When pre-perovskite TiPbO3 (+1.5% biaxial strain in the (001) plane) is calculated with PBE, the hole effective mass (harmonic mean over directions) is 1.216 m0, the strain energy is 1.168 meV/atom and the average in-plane normal stress (+ tensile, − compressive) is 1.056 GPa.